First-principles data

## cubic vanadium iron silicide (VFe2Si) (F-43m, no. 216)
DFT-PBEsol results
remark: doubtful
ρ_calc: 6.995 g cm⁻³
mean NN distance: 2.450 angstrom
lattice constant a: 5.658 angstrom
mean interatomic distance between iron and its 8 nearest neighbouring atoms: 2.450 angstrom

## orthorhombic TiGeO4 (Cmmm, no. 65), m/n superlattice, m = 1, n = 1
DFT (r2SCAN) results
energy at which optical absorption first reaches 10 per micrometre: 3.620 eV
optical reflectivity at a wavelength of 589 nm: 18.00 %
absorption index k at 589 nm: 0.005
n(193 nm): 2.357

## monoclinic CdHgMg4S2Te3Se (Cm, no. 8), m/n superlattice, m = 2, n = 2
DFT (r2SCAN) results
ΔEf: -0.99 eV per atom

## cubic rubidium indium copper chloride (Rb2InCuCl6) (Fm-3m, no. 225)
DFT (r2SCAN) results
volume: 25.7 Å³ per atom

## tetragonal TaSbRh6 (P4/mmm, no. 123), m/n superlattice, m = 2, n = 2
HISS results
theoretical band-gap energy: 0.00 eV

## CrMoP2 (P-6m2), 2 + 2 superlattice
r²SCAN+rVV10 results
density of states N(E) averaged over approximately EF ± 0.4 eV: 0.506 states/eV per atom

## V2CSn MAX phase
DFT (r2SCAN) results
density of states N(E) averaged over approximately EF ± 0.4 eV: 0.731 states/eV per atom

## tetragonal intermetallic Nb4MoCo3 (P4/mmm, no. 123)
PET-OMat-S (machine-learned potential) results
ΔEf: -0.03 eV per atom